DFT results

Formula, Space group, Case, Method, Work function Φ [eV]
La3Ni4P4O2, I4/mmm, "(001) surface, ending in La over 2 O", r²SCAN, 3.3
(0 0 1) NbIrSi surface, Pnma, "Nb-terminated, with Si beneath", r²SCAN, 4.3
(1 1 1) ScV2Al20 surface, Fd-3m, "terminated by 3 Al, with VAl3 beneath", r²SCAN, 4.3
Mo2CoB2, Immm, "(001) surface, ending in Mo over Mo", r²SCAN, 4.5